HSE06 hybrid DFT predicts that interstitial F in amorphous InGaZnO4 (at a site where it rests at charge -1 as a fluoride ion, with F bonded to Zn at 1.98 Å, In at 2.23 Å, Zn at 2.36 Å, Zn at 2.39 Å, Fermi level at the conduction band minimum, against ½F2) (remark: a learned potential made the glass; not checked against measurements; one site in one model; includes a lasting rearrangement of the glass) has a ΔE_f (charge -1) of -3.35 eV.
LAK on r2SCAN geometries predicts that an O atom (bonded to 2 In and 2 Zn; 2.95 Å from the defect) at interstitial H (charge -1; as a hydroxyl; nearest metals Zn at 2.2 Å, In at 2.4 Å, Zn at 2.5 Å, In at 2.6 Å and Zn at 2.6 Å) in non-crystalline In-Zn oxide of metal composition In:Zn = 1:3 (remark: such values missed their lab check; a learned potential made the glass; it may ionize in a larger cell; metals trap two of the electrons, and in HSE06 such forms are almost never as stable as charge +1; includes a lasting rearrangement of the glass) has a ¹⁷O quadrupole coupling C_Q (eQV_zz/h) of 1.73 MHz.